formula	symmetry	system	functional	remark	result	experiment
TaScO4	No. 14	-	HSE06	-	calculated lowest direct bandgap 4.209 eV; hole conductivity effective mass (directional harmonic mean) 2.377 m_0	-
RuNb3	No. 71	-	PET-OMAD-S (machine-learned potential)	-	average volume per atom 16 A^3/atom	-
PbCdAs2	No. 115	-	PBEsol	-	DOS within ~0.2 eV of EF 0.158 states/eV per atom; average band velocity magnitude at EF 4.306 10⁵ m/s; polycrystalline shear modulus in the Voigt-Reuss-Hill approximation 17.59 GPa; VRH Young's modulus 47.20 GPa; c11 76.00 GPa; c12 31.58 GPa	-
HfSnS4	P-3m1	+1% biaxial strain in the (0001) plane	PET-OMAD-S+D3(BJ) (machine-learned potential)	-	average volume per atom 21 A^3/atom	-
TaOBr2I	No. 12	-	rVV10	-	E_form -1.7 eV atom⁻¹	-
SrH2CdO2Cl2	P3m1	-	r2SCAN	-	electron effective mass m* 0.46 m_0	-
GaIrV	No. 189	-	HSE06	-	average volume per atom 14 A^3/atom	-
Ag3SbTe4	No. 12	-	PBEsol	-	average volume per atom 26 A^3/atom	-
AuLaSeTe	No. 166	-	optB88-vdW	doubtful: it includes the strain energy of another functional's geometry	E_form -1.2 eV atom⁻¹	-
Sr3Na3AsSb2	No. 189	-	PET-OMat-S (machine-learned potential)	-	polycrystalline shear modulus in the Voigt-Reuss-Hill approximation 21.69 GPa; VRH Young's modulus 52.46 GPa; c11 54.68 GPa; c12 14.52 GPa; c13 17.64 GPa; c33 62.67 GPa	-
SnCaTe2	No. 123	-	SOGGA11	-	polycrystalline shear modulus in the Voigt-Reuss-Hill approximation 23.21 GPa; VRH Young's modulus 59.88 GPa; c11 81.61 GPa; c12 52.42 GPa; c13 7.66 GPa; c33 128.7 GPa	-
SnCd3S3Se	No. 160	lattice fixed to that of Pb3SnS3Se	PBEsol	-	mean distance to the closest neighbouring atom 2.637 angstrom; ⟨dNN⟩ (Cd site, 6-fold coordination) 2.985 angstrom	-
SnHf3S8	No. 3	-	r2SCAN	-	average volume per atom 22 A^3/atom	-
ordered Mg0.2Zn0.8S0.6Te0.4	No. 44	-	TPSS	doubtful: it includes the strain energy of another functional's geometry	E_form -0.7 eV atom⁻¹	-
Al2Cu2S3O	No. 6	-	PBEsol	-	Debye temperature ΘD from the average sound velocity 401.4 K	-
AlSb	-	-	DD-PBE0	-	calculated lowest direct bandgap 2.016 eV	smallest direct gap 2.3 eV (zincblende, 0 K, at zone centre)
CuHg7	No. 69	lattice fixed to that of Ag7Cu	r2SCAN	without LO-TO splitting	highest Γ-point phonon frequency 177 1/cm	-
V2CaO6	No. 12	-	r2SCAN	-	static k value 11	static permittivity 10.2 (ceramic, microwave frequency)
AlIr	No. 123	-	LDA	-	DOS within ~0.4 eV of EF 0.351 states/eV per atom	-
Sr4Pt	P2/m	-	r2SCAN	-	average volume per atom 46 A^3/atom	-
AlPt2	No. 139	-	PBEsol	-	average volume per atom 14 A^3/atom	-
TiHfMoC3	Imm2	-	AM05	-	DOS within ~0.2 eV of EF 0.323 states/eV per atom	-
In7P2As3Sb2	No. 160	-	r2SCAN	-	E_form -0.3 eV atom⁻¹	-
TlLi2AsI6	No. 148	uniaxial ε_[0001] = +2%, ε⊥ = 0	r²SCAN+SOC	-	energy relative to the unstrained structure 0.673 meV/atom; uniaxial stress (+ tensile, − compressive) 0.281 GPa	-
GaCu2Ba	No. 166	-	PBEsol	-	average volume per atom 22 A^3/atom	-
TiKF2Cl2	No. 123	-	MS-PBEl	-	DOS within ~0.4 eV of EF 0.336 states/eV per atom; spin polarization near EF 99.92 %; largest single-site spin moment (m_max) 0.919 Bohr magnetons	-
Ta3MoAl2C2	P3m1	-	optB88-vdW	doubtful: it includes the strain energy of another functional's geometry	E_form -0.5 eV atom⁻¹	-
Ag3AsSe4	No. 215	-	HISS	-	vL (polycrystal) 3.322 km/s; transverse elastic wave velocity in the polycrystal 1.473 km/s; Debye temperature ΘD from the average sound velocity 166.3 K	-
Ba2Ca2As2O	I4/mmm	-	SCAN	-	average volume per atom 27 A^3/atom	-
Mg2BaSb2O8	No. 148	-	GW (G0W0 from HSE06)	-	calculated bandgap 5.1 eV	-
CrTe2	Pa-3	-	WC	-	DOS within ~0.4 eV of EF 0.699 states/eV per atom; spin polarization near EF 5.01 %; largest single-site spin moment (m_max) 2.897 Bohr magnetons	-
Pb3SrO4	Cmmm	-	PBEsol	-	bulk modulus B 98 GPa	-